DFT results

When rhombohedral Ba₃In₄O₉ in No. 155 is calculated with LAK, the effective mass of electrons is 0.29 mₑ. We ran DFT (r2SCAN) on tetragonal Al₃Cu₃Se₈Si in No. 81 and found that its effective mass of electrons is 0.21 mₑ. We ran r2SCAN+D3(BJ) on C22H14N2O2S in C2/c (remark: doubtful) and found that its effective mass of electrons is 3.76 mₑ. We ran DFT (r2SCAN) on kyanite (Al₂O₅Si) (-2.4% strain along the [100] axis, no transverse cell relaxation) and found that its effective mass of electrons is 0.43 mₑ.